Within r²SCAN, the (100) Sc2RuAg3 surface [#123] (terminated by RuAg2 over Sc2Ag) is found to have a work function Φ of 4.03 eV.
The (10-10) surface of Ba6PdCu [P-31c] (ending in Ba4Cu over Ba4Pd2) was studied in r²SCAN, where its work function Φ equals 2.35 eV.
Within r²SCAN, the (001) Ca2Au3GaAl4 surface [#115] (terminated by Ca over Al) is found to have a work function Φ of 2.95 eV.
Within r²SCAN, the (001) Sc3SeS2 surface [#71] (terminated by half a layer of ScSe over S) is found to have a work function Φ of 2.93 eV.
Within r²SCAN, the (001) MnSiON surface [#29] (terminated by O over MnN) is found to have a work function Φ of 4.05 eV.
the (010) Zr2Se surface [#58] (terminated by Se (out of ZrSe) over Zr, Zr (out of ZrSe), Se, Zr, Zr2Se, Zr, Zr, Zr2Se, Zr, Se, ZrSe, Zr, Zr, ZrSe and Se) was studied in r²SCAN, where its work function Φ equals 3.55 eV.
Within r²SCAN, the (110) ScRuPdGa surface [#216] (terminated by ScRuPdGa over ScRuPdGa) is found to have a work function Φ of 4.11 eV.
the (012) HgGeS surface [#59] (terminated by Ge over Hg) was studied in r²SCAN+rVV10, where its work function Φ equals 4.12 eV.
the (11-20) BaFe2Al9 surface [#191] (terminated by half a layer of Al over 2 Al and BaFe2Al3) was studied in r²SCAN, where its work function Φ equals 3.90 eV.
Within r²SCAN, the (101) tetragonal Zr2Fe surface (terminated by Zr over Fe) is found to have a work function Φ of 3.57 eV.
the (0001) Mg5Pd2 surface [#194] (terminated by half a layer of Mg over 3 Mg) was studied in r²SCAN, where its work function Φ equals 3.37 eV.
The (110) surface of cubic perovskite BaNbO3 [Pm-3m] (ending in half a plane of O over BaNbO) was studied in r²SCAN, where its work function Φ equals 2.98 eV.
The (100) surface of Ba2ReO5 [Pnma] (ending in BaO2 (out of BaReO2) over O, Re (out of BaReO2) and BaO) was studied in r²SCAN, where its work function Φ equals 2.31 eV.
the (001) Pr2BiO2 surface [#139] (terminated by Pr over 2 O) was studied in r²SCAN, where its work function Φ equals 3.67 eV.
Within r²SCAN, the (100) L12 VRh3 surface (terminated by VRh over 2 Rh) is found to have a work function Φ of 4.90 eV.
the (101) BaRh2B2 surface [#139] (terminated by B over Rh) was studied in r²SCAN, where its work function Φ equals 3.86 eV.
The (112) surface of Mn4GaAl3 [Pmmm] (ending in Mn4GaAl3 over Mn4GaAl3) was studied in r²SCAN, where its work function Φ equals 4.63 eV.
Within r²SCAN, the (100) surface of Ti3TaC4 [Pm-3m] (ending in Ti2C2 over TiTaC2) is found to have a work function Φ of 4.12 eV.
Within r²SCAN, the (010) surface of PtP2O6 [Pmna] (ending in half a plane of Pt over 2 O) is found to have a work function Φ of 7.80 eV.
the (0001) Zr2V3Ru surface [#194] (terminated by half a layer of Ru over Zr) was studied in r²SCAN, where its work function Φ equals 3.26 eV.
the (100) CuIn2PSe2 surface [#119] (terminated by CuIn2PSe2 over CuIn2PSe2) was studied in r²SCAN+rVV10, where its work function Φ equals 4.49 eV.
the (100) RuIrPdPt surface [#99] (terminated by half a layer of RuPd over IrPt) was studied in r²SCAN, where its work function Φ equals 4.77 eV.
Within r²SCAN, the (100) L21 Co2FeGa surface (terminated by FeGa over 2 Co) is found to have a work function Φ of 3.93 eV.
Within r²SCAN, the (001) Ir4Si5 surface [#11] (terminated by Si over Si and 2 Ir) is found to have a work function Φ of 4.30 eV.